Simulation summary

DFT (PBE) predicts that Ga2AlPAs2 (Imm2) has a formation energy of -0.42 eV per atom.